First-principles data

According to MACE-MPA-0 (machine-learned potential), In4P2AsSb in R3m (remark: without LO-TO splitting) has a highest-frequency Γ mode without LO–TO splitting of 304 cm⁻¹.
According to GGA-PBE, BaSrZr2O6 in Cmmm has a calculated electronic band gap of 3.18 eV.
According to LDA+SOC, Si2GeSn in P3m1 (at 1 GPa) has a lowest zone-centre optic mode frequency (negative when imaginary) of 47.95 cm⁻¹.
At the GGA-PBE level, KLaRu2O6 in P4/mmm (remark: doubtful) shows a maximum local spin moment of 0.281 μ_B.
At the HSE level, the gallium scandium nitride GaSc₃N₄ in Pmmm shows a calculated minimum direct band gap of 1.569 eV.
According to LAK, MnP-type PdGe in Pnma has a calculated electronic band gap of 0.00 eV.
According to LDA, Ga₂Al₂N₃P in Pmm2 has a lowest zone-centre optic mode frequency (negative when imaginary) of 114.7 cm⁻¹.
At the CHGNet 0.3.0 (machine-learned potential) level, In2GaAlP4 in Cm (-2% biaxial strain in the (001) plane) shows an elastic strain energy of 2.588 meV/atom and a mean in-plane stress σ_∥ (positive = tensile) of -0.722 GPa.